First-principles data

We ran r²SCAN+rVV10 on Ag2LaCl5 (#15) and found that its electron effective mass for density of states calculations is 0.60 m₀, its conduction band effective density of states Nc at 300 K is 1.2e+19 cm⁻³, its gap to the next-higher conduction band is 0.11 eV, its hole effective mass is 3.3 m₀, its hole DOS effective mass is 3.2 m₀ and its valence-band effective DOS at 300 K is 1.4e+20 cm⁻³. When MoCaF6 (#148) is calculated with r²SCAN+U, the electron effective mass for density of states calculations is 6.7 m₀, the conduction band effective density of states Nc at 300 K is 4.3e+20 cm⁻³, the spacing of the two lowest conduction bands in the spin channel of the CBM is 3.31 eV, the energy separation to the opposite-spin conduction band minimum is 1.13 eV, the hole effective mass is 20 m₀ and the hole DOS effective mass is 18 m₀. When CrYTeO6 (#163) is calculated with r²SCAN+U, the electron effective mass for density of states calculations is 1.4 m₀, the conduction band effective density of states Nc at 300 K is 4.3e+19 cm⁻³, the spacing of the two lowest conduction bands in the spin channel of the CBM is 0.00 eV, the hole effective mass is 4.5 m₀, the hole DOS effective mass is 5.6 m₀ and the valence-band effective DOS at 300 K is 3.3e+20 cm⁻³. When PdK2Te2 (#71) is calculated with r²SCAN+rVV10, the electron effective mass for density of states calculations is 2.0 m₀, the conduction band effective density of states Nc at 300 K is 7.1e+19 cm⁻³, the gap to the next-higher conduction band is 2.60 eV, the hole effective mass is 0.57 m₀, the hole DOS effective mass is 2.1 m₀ and the valence-band effective DOS at 300 K is 7.7e+19 cm⁻³. When Mg4SiS6 (#9) is calculated with r²SCAN, the electron effective mass for density of states calculations is 0.40 m₀, the conduction band effective density of states Nc at 300 K is 6.4e+18 cm⁻³, the gap to the next-higher conduction band is 0.68 eV, the hole effective mass is 1.3 m₀, the hole DOS effective mass is 1.5 m₀ and the valence-band effective DOS at 300 K is 4.6e+19 cm⁻³. When BaPbHgO2Br2 (Cm) is calculated with r²SCAN+rVV10, the electron effective mass for density of states calculations is 0.97 m₀, the conduction band effective density of states Nc at 300 K is 2.4e+19 cm⁻³, the gap to the next-higher conduction band is 0.92 eV, the hole effective mass is 2.7 m₀, the hole DOS effective mass is 6.8 m₀ and the valence-band effective DOS at 300 K is 4.5e+20 cm⁻³. We ran r²SCAN on Sr2H2S (#164) and found that its electron effective mass for density of states calculations is 1.4 m₀, its conduction band effective density of states Nc at 300 K is 4.4e+19 cm⁻³, its gap to the next-higher conduction band is 2.79 eV, its hole effective mass is 0.62 m₀, its hole DOS effective mass is 0.60 m₀ and its valence-band effective DOS at 300 K is 1.2e+19 cm⁻³. When CsHg2Br5 (P21/m) is calculated with r²SCAN+rVV10, the electron effective mass for density of states calculations is 0.44 m₀, the conduction band effective density of states Nc at 300 K is 7.3e+18 cm⁻³, the gap to the next-higher conduction band is 0.41 eV, the hole effective mass is 6.1 m₀, the hole DOS effective mass is 12 m₀ and the valence-band effective DOS at 300 K is 1e+21 cm⁻³. We ran r²SCAN+rVV10 on Tl2RbSeF (#11) and found that its electron effective mass for density of states calculations is 0.75 m₀, its conduction band effective density of states Nc at 300 K is 1.6e+19 cm⁻³, its gap to the next-higher conduction band is 0.86 eV, its hole effective mass is 0.50 m₀, its hole DOS effective mass is 1.4 m₀ and its valence-band effective DOS at 300 K is 4.4e+19 cm⁻³. When MnNa2H9 (#189) is calculated with r²SCAN, the electron effective mass for density of states calculations is 4.6 m₀, the conduction band effective density of states Nc at 300 K is 2.5e+20 cm⁻³, the gap to the next-higher conduction band is 0.00 eV, the hole effective mass is 5.6 m₀, the hole DOS effective mass is 5.5 m₀ and the valence-band effective DOS at 300 K is 3.3e+20 cm⁻³. When TlPrSe2O8 (#148) is calculated with r²SCAN, the electron effective mass for density of states calculations is 2.7 m₀, the conduction band effective density of states Nc at 300 K is 1.1e+20 cm⁻³, the gap to the next-higher conduction band is 0.73 eV, the hole effective mass is 6.5 m₀, the hole DOS effective mass is 15 m₀ and the valence-band effective DOS at 300 K is 1.4e+21 cm⁻³. When C10H16MgO14 (P2/m) is calculated with r²SCAN+rVV10, the electron effective mass for density of states calculations is 5.2 m₀, the conduction band effective density of states Nc at 300 K is 2.9e+20 cm⁻³, the gap to the next-higher conduction band is 1.01 eV, the hole effective mass is 3.9 m₀, the hole DOS effective mass is 5.9 m₀ and the valence-band effective DOS at 300 K is 3.6e+20 cm⁻³.